DFT results

## chalcopyrite BeCN2 (I-42d)
AFQMC on cohesion (against r2SCAN) results
auxiliary-field quantum Monte Carlo correction to the cohesive energy: -0.03 eV atom⁻¹

## LiPdH (P4/mmm)
DFT (r2SCAN) results
net magnetic moment μ: 0.00 μ_B/atom

## rock salt potassium fluoride
r2SCAN+rVV10 results
net magnetic moment μ: 0.00 μ_B/atom

## FO4PTe (No. 85)
r2SCAN+D4 results
theoretical energy band gap: 4.91 eV

## FeRu2Ta (No. 225)
DFT (r2SCAN) results
ΔE_f: -0.31 eV atom⁻¹

## AcCoO3 (No. 74), double counting: following, kelvin: 600
PBEsol+DMFT at 600 K, paramagnetic results
DMFT band gap in the paramagnetic phase: 0.0 eV
largest persistent on-site moment along one axis in the paramagnetic DMFT solution: 2.3 μB
highest DMFT-calculated instantaneous local moment along the quantization axis: 2.59 μB

## Si7B6O23 (Ima2)
hybrid DFT (HSE06) results
theoretical direct band gap: 7.84 eV
ρ: 1.19 g cm⁻³

## CrNaO6S (No. 40)
r2SCAN+U results
volume per atom: 13.5 Å³/atom